HISS gives a Zn vacancy with added H near the interface of amorphous Al2O3 on ZnO(11-20) (depth in ZnO = 2.3 Å, relative to interface 1) (remark: one site in one model; the defect moves or rebonds away from this site; the same calculation in HSE06 missed its lab check) a trap energy E_T − E_V for the +3/+2 transition, with respect to the ZnO valence band of 0.23 eV.